Calculated properties

monoclinic HfO2 (P21/c), Sc on Hf's site next to interstitial Li, charge +1, spin 1/2, about C1 symmetry, nucleus: O with 3 Hf at 2.03 to 2.18 Å, 2.79 Å from the atom with the most spin / PBEsol on HSE06 geometries (remark: the sign means little, as η is near 1) / ¹⁷O nuclear quadrupole coupling e²Qq/h 1.00 MHz